DFT results

Crystal & Space group & Case & Theory & Remark & Result \\
\hline
hydroxylated monoclinic HfO2(-111), with 2.3 terminal OH and 2.3 bridging OH per nm², after adsorbing 4.6 HF per nm² & - & removal of one surface atom as H2O(g), 1.31 nm² cell & r2SCAN+rVV10 & not checked against measurements; a rebuilt layer, which a real surface needn't reach; an upper bound & removal energy of the most easily removed site found, with surface species providing any ligands 1.36 eV \\
CH3 on Ru/Si-terminated RuSi(110) (CsCl prototype) & - & - & rev-vdW-DF2 & - & change in zero-point vibrational energy (ZPVE) upon adsorption 0.15 eV; net Bader charge of the adsorbate -0.21 e; ΔΦ upon adsorption (1 adsorbate per 0.97 nm²) -0.05 eV; highest harmonic vibrational frequency of the adsorbate 3047 1/cm \\
a rearranged form of fluorinated rutile TiO2(110), with terminal F and bridging F, after replacing 0.9 O per nm² by 2 F each & - & 1.15 nm² cell & HSE06//r2SCAN+rVV10 & sensitive to the slab's thickness & ΔE_vac vs. the unmodified surface (referenced to the potential deep in the slab) 0.26 eV \\
the aqueous cleavage of the Si-O bond of Si(OH)2F-OSiH3 (a cluster model of SiO2) by water (helped by F⁻) & - & 3 further explicit waters, etchant at 1 mol/L, associative path & ωB97M-V/SMD//B3LYP-D4 & this method missed its lab check & free energy of the pre-reaction complex with respect to the isolated reactants at 25 °C 2.0 kJ mol⁻¹; activation free energy from the separated reactants to the first transition state (Si–O bond formation) at 25 °C 31.4 kJ mol⁻¹; free-energy difference at 25 °C (first intermediate, an adduct, minus separated reactants) 30.7 kJ mol⁻¹; ΔG(IM2) relative to isolated reactants (adduct, T = 25 °C) 34.6 kJ mol⁻¹; Gibbs energy ΔG at 25 °C of transition state 3 (silicon–oxygen bond cleavage accompanied by hydrogen transfer) referenced to infinitely separated reactants 39.2 kJ mol⁻¹; relative free energy of the product complex (PC) at 25 °C, with the sum of the isolated reactants set to zero 15.9 kJ mol⁻¹ \\
dissociative electron attachment to gas-phase CH2FCl yielding CHFCl⁻ + H & - & - & B2GP-PLYP-D3(BJ)//ωB97X-D3(BJ) & not checked against measurements & thermochemical threshold E_th(0 K) 3.07 eV \\
gas-phase reaction Mg(OtBu)2 + NH3 → Mg(NH2)(OtBu) + tBuOH & - & - & r2SCAN-D4//PBE0-D3(BJ) & not checked against measurements & reaction enthalpy at 298 K 61.6 kJ mol⁻¹ \\
aqueous equilibrium [Al(H2O)6]³⁺ + C10H12N2O8⁴⁻ ⇌ [Al(C10H12N2O8)]⁻ + 6 H2O & - & ligand, in any protonation state: ethylenediaminetetraacetate & ωB97M-V/SMD//B3LYP-D4 with no outer waters & this method missed its lab check; the method's mean absolute error on like measurements is 8.1 log units & log stability constant (log₁₀ K) at 25 °C 66.4; ΔG° of reaction at 25 °C -378.9 kJ mol⁻¹ \\
corundum (aluminum(III) oxide) & - & P incorporated on the O sublattice (P_O), net spin 1 μB at charge +2 and 0 μB at charge +1, in a metastable form at charge +1 & r²SCAN & one charge is never the lowest (negative U); this method missed its lab check & (2+/1+) defect level above the top of the valence band 2.05 eV; (2+/1+) defect level below the bottom of the conduction band 5.10 eV \\
Pt (platinum) & #225 & Ru substitutional (Ru_Pt) & RPBE & the same calculation in PBEsol missed its lab check & defect relaxation volume -2.0 Å^3; slope of the defect formation energy versus biaxial strain in the (111) plane (tensile positive) 22 meV/%; strain coefficient of the formation energy for uniaxial stress along [100], tension positive 5 meV/% \\
a parallel bilayer of BN in Ab Bc stacking & - & at +2% biaxial strain, sites lettered from the bottom, anions in capitals & rev-vdW-DF2 & not checked against measurements; sensitive to the choice of valence shells & interlayer distance between facing atomic planes 3.285 Å \\
SiCl3I(ads) → SiCl2I(ads) + Cl(ads) on Si-terminated CoSi2(111) & - & - & RPBE//rev-vdW-DF2 & - & apparent activation energy relative to the gas-phase reactant 1.64 eV \\
hydroxylated rutile SnO2(110) with 4.7 terminal OH and 4.7 bridging OH per nm², with Si2H6 adsorbed & - & coverage 0.78 per nm², intact & ωB97M-V//r2SCAN+rVV10 & not checked against measurements; depends on the slab's thickness; at best metastable, as a reacted form is lower in r2SCAN+rVV10 & E_slab+ads − E_slab − E_ads,free -0.44 eV \\
Al3V (vanadium trialuminide) & #139 & random distribution of vanadium vacancies, D022 structure, 6.2 per 100 lattice sites, or 25% of the V sites, atoms at rest, averaged over directions & PBEsol + Kubo-Greenwood & not checked against measurements; unreliable and perhaps mostly an artifact, as the method gives even the perfect crystal a sizable resistivity; the host has few or slow carriers, so it may be off severalfold & ρ_0 324 μΩ·cm; concentration-normalised residual resistivity of the defects 52 μΩ cm per % of sites \\
quartz (silicon(IV) oxide) & #154 & complex of C incorporated on the Si sublattice and an O vacancy (C_Si–V_O), charge +2, C1 symmetry, local vibrational mode: the highest of 2 found about its light atoms, mainly a stretch of O-C & r²SCAN & its lab check passed, but had no case like this; further local modes may be missing & harmonic frequency 1536 1/cm; harmonic wavenumber ν̃ with the defect's carbon-12 atom replaced by carbon-13 1497 1/cm; harmonic frequency ω with an O atom 1.27 Å away from the defect's C labeled as ¹⁸O instead of ¹⁶O 1518 1/cm \\
aqueous half-reaction [Cu(C3H6NO3)(H2O)4]⁺ + e⁻ ⇌ [Cu(C3H6NO3)(H2O)2] + 2 H2O & - & ligand, in any protonation state: L-serinate & r2SCAN-D4/SMD//B3LYP-D4 with 12 explicit outer waters & the method's mean absolute error on like measurements is 0.30 V & standard reduction potential E° versus the standard hydrogen electrode -0.19 V \\
Ni substituting for Si at the metastable form of the coincidence interface of Si-terminated NiSi2(111) with N-terminated TiN(111) & - & one antisite atom per 0.88 nm², matched at 7:12 surface cells, rotated by 10.9°, TiN strained by -2.8% and -2.8% & r²SCAN & not checked against measurements; an idealized interface, with no sites tried inside the TiN; the clean interface may be only metastable; the conductor would break within itself first; the fracture surfaces are metastable & ΔE_seg (free surface) for an antisite atom moving from a bulk NiSi2 substitutional site onto the NiSi2 fracture surface, negative if bound 0.33 eV \\